* lithium iron oxide (LiFeO2) (space group P63mc, hexagonal): HSE06 calculated energy band gap 2.85 eV
* calcium manganese aluminum oxide (CaMnAlO4) (space group Pnma, orthorhombic): HSE06 calculated energy band gap 2.57 eV
* Cu6MnHfSb6F42 (space group R-3, rhombohedral): r²SCAN calculated energy band gap 0.13 eV
* Hg2SO4 (space group P2/c, monoclinic): GW (G0W0 from r2SCAN) calculated energy band gap 4.05 eV
* nickel cobalt nitride (NiCoN) (space group P4/mmm, tetragonal): r²SCAN calculated energy band gap 0.00 eV
* YTa2O5N (space group Pnma, orthorhombic): r²SCAN calculated energy band gap 2.94 eV
* magnesium beryllium fluoride (MgBeF4) (space group I41/a, tetragonal): HSE06 calculated energy band gap 9.98 eV
* MnGa3Nb11WO36 (space group P1): r²SCAN calculated energy band gap 1.72 eV
* CaMn2AsN (space group Cmcm, orthorhombic): r²SCAN calculated energy band gap 0.63 eV
* GdBi7MnGe7Te20 (space group Cm, monoclinic): r2SCAN+rVV10 calculated energy band gap 0.81 eV
* molybdenum oxide (MoO3) (space group P213, cubic): HSE06 calculated energy band gap 4.09 eV [experiment: MoO3 (Pnma): optical gap 3.05 eV (approximate)]
* CoInGa2(BO3)4 (space group R-3, rhombohedral): HSE06 calculated energy band gap 4.33 eV